Calculated properties

## NiAl (Pm-3m), aluminum atoms randomly occupying nickel lattice sites, 2.8 per 100 lattice sites, or 6% of the Ni sites, atoms at rest, averaged over directions
LDA + Kubo-Greenwood on PBEsol geometries results
remark: not checked against measurements
residual resistivity ρ_0: 6.2 μΩ-cm
residual electrical resistivity normalized by defect concentration: 2.2 μΩ cm per % of sites

## TaC (Fm-3m), oxygen atoms randomly occupying carbon lattice sites, 5.8 per 100 lattice sites, or 12% of the C sites, atoms at rest, averaged over directions
r2SCAN + Kubo-Greenwood on PBEsol geometries results
remark: not checked against measurements
residual resistivity ρ_0: 48.7 μΩ-cm
residual electrical resistivity normalized by defect concentration: 8.4 μΩ cm per % of sites

## WSi2 (I4/mmm), carbon atoms randomly occupying silicon lattice sites, 12.2 per 100 lattice sites, or 18% of the Si sites, atoms at rest, averaged over directions
r2SCAN + Kubo-Greenwood on PBEsol geometries results
remark: not checked against measurements; the host has few or slow carriers, so it may be off severalfold; the lattice partly rebuilt itself on relaxing; a cell changed shape, which a film might not allow; some light atoms bonded to each other
residual resistivity ρ_0: 179 μΩ-cm
residual electrical resistivity normalized by defect concentration: 15 μΩ cm per % of sites

## CuAl2 (I4/mcm), randomly placed Cu vacancies, 6.2 per 100 lattice sites, or 19% of the Cu sites, atoms at rest, averaged over directions
LDA + Kubo-Greenwood on PBEsol geometries results
remark: not checked against measurements
residual resistivity ρ_0: 10.1 μΩ-cm
residual electrical resistivity normalized by defect concentration: 1.6 μΩ cm per % of sites